Computed values

amorphous SiO2 with 2.1 OSiMe3 and 2.1 OH per nm², surface O atom (bonded to H and Si, and to Hf of the adsorbate; donating an H bond to O; 2.8 Å below the adsorbate-free surface's top heavy atom; one of 2 alike) beside intact adsorbed HfCl4, coverage 0.69 per nm² / r2SCAN ΔSCF on r2SCAN+rVV10 geometries (remark: its lab check passed, but had no case like this; one small patch, and a learned potential made the glass; the surface is metastable, as it has a lower form) / O 1s binding energy (referenced to the vacuum level of the adsorbate-free surface, calibrated to one measured line): 538.21 eV / XPS chemical shift of O 1s from the substrate component: 0.63 eV / initial-state term of ΔE_B(O 1s) relative to the substrate line: 0.52 eV / final-state contribution to the O 1s core-level shift relative to the substrate peak: 0.11 eV